PBEsol run on BiSbSe2Te, neutral V_{Te} defect (next to 4 Bi and 2 Sb) in a sheet, 20 atoms/cell finished: distance between the outermost atomic planes = 7.219 Å, average outward breathing displacement of the defect's nearest neighbours = -0.144 Å, displacement d_max of the most displaced host atom = 0.283 Å
PBE run on (11-20) rhombohedral HfTaSi2 surface (R-3m, rhombohedral), 5.5 Å thin film finished: density of states N(E) averaged over approximately EF ± 0.2 eV = 0.660 states/eV per atom
PBE run on (11-20) trigonal InGaAs2 surface (P3m1, trigonal), 6.3 Å thin film finished: avg. NN distance rNN = 2.522 Å, slab thickness d between the centres of the outermost atoms = 4.816 Å, closest atom–atom distance = 2.446 Å
HSE06@PBE run on monoclinic YCl3 (C2/m, monoclinic), nanosheet, 2-layer finished: calculated electronic band gap = 6.4 eV
MACE-MPA-0 (machine-learned potential) run on bcc Au, neutral H_{i} defect, 32 atoms per supercell, pure elements as reference finished: ΔEf = 0.7 eV
PBE0@PBE run on monoclinic LaYTa2O8 (P2, monoclinic), W_{Ta} defect (site 1 of 2), 1 out of 4 finished: calculated largest Eg near the Fermi energy = 3.392 eV, calculated E_LUMO − E_HOMO = 2.291 eV, net spin magnetic moment per cell = 1 Bohr magnetons, maximum atom-resolved spin moment = 0.651 Bohr magnetons
rev-vdW-DF2 run on MoSeTe (P3m1), sheet, 2 layers (remark: doubtful) finished: electron affinity χ = 5.0 eV
PBE run on orthorhombic MgAg3 (Cmmm, orthorhombic), Al_{Mg} defect, 1 out of 8 finished: density of states N(E) averaged over approximately EF ± 0.4 eV = 0.285 states/eV per atom
HSE06 run on (010) chalcostibite CuSbS2 surface, 9.6 Å thin film finished: ionization potential = 5.7 eV; vs measured: CuSbS2 (Pnma): ionisation energy 4.98 eV (thermally treated, after in vacuo surface cleaning, residual Na and oxide, XPS)
PBE+D3 run on BeGeAs2 (R3m), Se substituting for As (next to 1 Be and 3 Ge), 1 in 14 finished: density of states N(E) averaged over approximately EF ± 0.4 eV = 0.120 states/eV per atom
LDA run on (11-20) rhombohedral GaAlN2 surface (R-3m, rhombohedral), 8.8 Å thin film finished: ionization potential = 4.9 eV
PBEsol run on (100) monoclinic W2MoSi6 surface (C2/m, monoclinic), 15.7 Å thin film finished: E_vac − EF = 4.5 eV
PBEsol run on monoclinic NiPd2Sb4 (Cm, monoclinic) finished: mean bond length at the Ni site for 8-fold coordination = 2.726 Å, mean bond length at the Pd site for 8-fold coordination = 2.779 Å
rev-vdW-DF2 run on CdHgS2 (P3m1), (11-20) surface, 6.2 Å film finished: ionization potential = 6.1 eV
LDA run on (001) beta-NaBH4 surface (P42/nmc, tetragonal), 11.6 Å thin film finished: calculated electronic band gap = 5.9 eV
PBEsol run on R8 Ge, Sn_{Ge} defect (site 1 of 2), Sn doping level: 6.25% finished: density of states N(E) averaged over approximately EF ± 0.4 eV = 0.177 states/eV per atom